DFT results

1. tetragonal NiPdCu4 [P4/mmm, no. 123]: r2SCAN modulus of rigidity 42.3 GPa, elastic modulus (E) 118 GPa, Poisson coefficient 0.39, ρ_calc 9.79 g cm⁻³, hydrostatic bulk modulus 177 GPa, elastic anisotropy index Aᵁ 27
2. orthorhombic FrTiVF6 [Imma, no. 74]: HSE06 largest sphere-integrated V moment magnitude 2.25 Bohr magnetons, largest sphere-integrated Ti moment magnitude 0.74 Bohr magnetons
3. rhombohedral Zr8C3ON4 [R-3m, no. 166]: r2SCAN mean atoms-in-molecules (AIM) charge on Zr 1.98 e, mean atoms-in-molecules (AIM) charge on C -2.19 e, mean atoms-in-molecules (AIM) charge on O -1.51 e, mean atoms-in-molecules (AIM) charge on N -1.94 e
4. triclinic CuPuF6 [P-1, no. 2]: r2SCAN+U n(F 2p) per atom summed over filled states 5.5, occupied F 2p band center relative to the valence band maximum -4.05 eV